According to HSE12s, the (101) surface of Au2In (I4/mcm) (9.1 Å film) has an electronic density of states near the Fermi level (within about 0.2 eV) of 0.302 states/eV per atom.
At the DFT-PBEsol level, the (101) surface plane of tetragonal Zn2Pd3Ti (P4/mmm, no. 123) (film thickness 11.0 Å) shows an electronic density of states near the Fermi level (within about 0.2 eV) of 0.628 states/eV per atom, a spin polarisation in the vicinity of the Fermi level of 1.99 % and a largest on-site spin moment of 0.445 μB.
According to DFT-PBEsol, the (110) surface plane of cubic Rh2MgSi (Fm-3m, no. 225) (film thickness 8.4 Å) has an electronic density of states near the Fermi level (within about 0.2 eV) of 0.456 states/eV per atom.
According to HSE06+D3(BJ), a two-dimensional crystal of 1T-palladium diselenide (P-3m1, no. 164) (N = 4 layers) has an electronic density of states near the Fermi level (within about 0.2 eV) of 0.270 states/eV per atom.
According to r2SCAN+rVV10, a two-dimensional crystal of rhombohedral As3Se4 (R-3m, no. 166) (1 layer thick) has an electronic density of states near the Fermi level (within about 0.2 eV) of 0.409 states/eV per atom.
According to GAM, the (11-20) surface plane of rhombohedral ZnNiIrSr (R3m, no. 160) (film thickness 8.4 Å) has an electronic density of states near the Fermi level (within about 0.2 eV) of 0.770 states/eV per atom.
According to hybrid DFT (HSE06), the (110) surface plane of tetragonal Zn3Au4Ni (P4/mmm, no. 123) (film thickness 4.4 Å) (remark: doubtful) has an electronic density of states near the Fermi level (within about 0.2 eV) of 0.336 states/eV per atom.
At the optB88-vdW level, the (100) surface plane of tetragonal Ni2PtRh (I-4m2, no. 119) (film thickness 7.3 Å) shows an electronic density of states near the Fermi level (within about 0.2 eV) of 1.936 states/eV per atom, a spin polarisation in the vicinity of the Fermi level of -25.05 % and a largest on-site spin moment of 0.632 μB.
According to DFT-PBEsol, the (001) surface of Sc2CrC2 (C2/m) (22.0 Å film) has an electronic density of states near the Fermi level (within about 0.2 eV) of 0.624 states/eV per atom.
At the r2SCAN-L level, Hf5Zn (P4/mmm) shows an electronic density of states near the Fermi level (within about 0.2 eV) of 1.119 states/eV per atom.
At the r2SCAN+SOC level, the (100) surface plane of tetragonal Pd2SrSb2 (P4/nmm, no. 129) (film thickness 9.3 Å) shows an electronic density of states near the Fermi level (within about 0.2 eV) of 0.443 states/eV per atom.
At the hybrid DFT (HSE06) level, a (100) film of HfNbPd (about 8 Å thick (on the ordered crystal's own axes)) shows an electronic density of states near the Fermi level (within about 0.2 eV) of 0.579 states/eV per atom.
According to vdW-DF3-opt1, YAl (Pm-3m) has an electronic density of states near the Fermi level (within about 0.2 eV) of 0.374 states/eV per atom and a mean Fermi velocity ⟨vF⟩ of 5.416 10⁵ m/s.
According to r2SCAN+SOC, the (100) surface of Ti5InBi2 (I4/mcm) (10.6 Å film) has an electronic density of states near the Fermi level (within about 0.2 eV) of 1.047 states/eV per atom.
At the hybrid DFT (HSE06) level, the (110) surface plane of tetragonal Cr5V3 (P4/mmm, no. 123) (film thickness 6.1 Å) shows an electronic density of states near the Fermi level (within about 0.2 eV) of 0.840 states/eV per atom.
According to r2SCAN+SOC, the (100) surface plane of tetragonal AlCuPt2 (I4/mmm, no. 139) (film thickness 9.9 Å) has an electronic density of states near the Fermi level (within about 0.2 eV) of 0.341 states/eV per atom.
According to hybrid DFT (HSE06), the (100) surface plane of tetragonal Nb3Si2 (P4/mbm, no. 127) (film thickness 13.4 Å) has an electronic density of states near the Fermi level (within about 0.2 eV) of 0.435 states/eV per atom.
According to DFT-PBEsol, orthorhombic Y3AsS2 (Immm, no. 71) has an electronic density of states near the Fermi level (within about 0.2 eV) of 0.366 states/eV per atom, a GH of 55.74 GPa, an E_VRH of 139.9 GPa, a VRH Poisson's ratio of 0.255, a speed of sound (longitudinal, polycrystalline) of 5.694 km s⁻¹ and an aggregate shear-wave velocity VS of 3.267 km s⁻¹.
At the DFT-PBEsol level, tetragonal NiPd2 (I4/mmm, no. 139) shows an electronic density of states near the Fermi level (within about 0.2 eV) of 1.507 states/eV per atom, a mean Fermi velocity ⟨vF⟩ of 2.920 10⁵ m/s, a spin polarisation in the vicinity of the Fermi level of -70.98 %, a GH of 75.53 GPa, an E_VRH of 201.9 GPa and a C11 of 307.3 GPa.
According to DFT (r2SCAN), the (110) surface of Sc2PdAg (P4/mmm) (7.0 Å film) (remark: doubtful: the k-mesh, or the interpolation on it, may be too coarse) has an electronic density of states near the Fermi level (within about 0.2 eV) of 0.821 states/eV per atom.
According to HLE17, the (001) surface of Rh3Ni2CuAl6 (C2/m) (18.7 Å film) has an electronic density of states near the Fermi level (within about 0.2 eV) of 0.411 states/eV per atom.
According to DFT (r2SCAN), the (110) surface plane of cubic W2TaTi (F-43m, no. 216) (film thickness 9.0 Å) has an electronic density of states near the Fermi level (within about 0.2 eV) of 1.157 states/eV per atom.
According to HSEsol, the (100) surface plane of tetragonal Zn2Mg2Sr (I4/mmm, no. 139) (film thickness 8.8 Å) has an electronic density of states near the Fermi level (within about 0.2 eV) of 0.628 states/eV per atom.
According to vdW-DF3-opt1, the (101) surface plane of tetragonal AlRu5Ti4 (P4/mmm, no. 123) (film thickness 8.9 Å) has an electronic density of states near the Fermi level (within about 0.2 eV) of 0.467 states/eV per atom.
According to hybrid DFT (HSE06), the (100) surface plane of orthorhombic Nb2Hf2CN2 (Imm2, no. 44) (film thickness 11.0 Å) has an electronic density of states near the Fermi level (within about 0.2 eV) of 0.337 states/eV per atom.
According to DFT (r2SCAN), the (110) surface plane of tetragonal Pt8Mg (I4/mmm, no. 139) (film thickness 5.9 Å) has an electronic density of states near the Fermi level (within about 0.2 eV) of 1.224 states/eV per atom.
At the r2SCAN+rVV10 level, tetragonal NiMgP (P4/nmm, no. 129) shows an electronic density of states near the Fermi level (within about 0.2 eV) of 0.501 states/eV per atom.
At the hybrid DFT (HSE06) level, the (110) surface plane of tetragonal Al3AgY4 (P4/mmm, no. 123) (film thickness 7.5 Å) shows an electronic density of states near the Fermi level (within about 0.2 eV) of 0.703 states/eV per atom.
At the DFT (r2SCAN) level, the (110) surface plane of cubic CuMoTi2 (Fm-3m, no. 225) (film thickness 4.3 Å) shows an electronic density of states near the Fermi level (within about 0.2 eV) of 1.261 states/eV per atom.
According to hybrid DFT (HSE06), the (101) surface plane of tetragonal AlMo4Nb5 (P4/mmm, no. 123) (film thickness 9.5 Å) has an electronic density of states near the Fermi level (within about 0.2 eV) of 0.709 states/eV per atom.
At the DFT-PBEsol level, the (110) surface plane of cubic PdPtMgGe (F-43m, no. 216) (film thickness 6.6 Å) (remark: doubtful) shows an electronic density of states near the Fermi level (within about 0.2 eV) of 0.533 states/eV per atom.
At the DFT (r2SCAN) level, the (110) surface plane of orthorhombic Zr2ScMg (Pmm2, no. 25) (film thickness 5.1 Å) shows an electronic density of states near the Fermi level (within about 0.2 eV) of 1.122 states/eV per atom.